Simulation summary

| formula | space group | case | functional | remark | result |
|---|---|---|---|---|---|
| Co$_{5}$As | Cmmm | - | LDA+SOC | - | density of states within about 0.2 eV of the Fermi level 1.159 states/eV per atom; largest spin moment on one atom 1.294 μB; largest orbital moment on one atom, in size 0.049 μB |
| AuIn$_{3}$As$_{2}$Te$_{2}$ | P$\bar{4}$m2 | at 6 GPa | DFT-PBEsol | without LO-TO splitting | top optical phonon 239 cm⁻¹ |